r²SCAN run on Ba4Ga3Ge [Pmm2] finished: lattice constant a = 4.427 angstrom, lattice parameter b = 4.985 angstrom, c = 12.68 angstrom
GGA-PBEsol run on Hf4FePt [P4/mcc], neutral Pt vacancy, 24-atom cell finished: density of states N(E) averaged over approximately EF ± 0.4 eV = 1.168 states/eV per atom